DFT results

[DD-RSH-CAM] BaTiAs2O8 (space group #147): theoretical largest eigenvalue gap in the neighborhood of the Fermi level = 6.675 eV, theoretical E_gap (HOMO-LUMO) = 6.675 eV
[HSE06] SnGe3O8 (space group P2/m): theoretical largest eigenvalue gap in the neighborhood of the Fermi level = 3.268 eV, theoretical E_gap (HOMO-LUMO) = 3.268 eV
[PBEsol] In3Ga2Al3As8 (space group #16): theoretical largest eigenvalue gap in the neighborhood of the Fermi level = 0.519 eV, theoretical E_gap (HOMO-LUMO) = 0.519 eV
[HSE06] scheelite-type hafnium germanate, Cu_Hf, 1 of 8 replaced: theoretical largest eigenvalue gap in the neighborhood of the Fermi level = 3.755 eV, theoretical E_gap (HOMO-LUMO) = 0.123 eV, net spin magnetisation per cell = 3 μ_B, maximum site-projected spin moment = 1.010 μ_B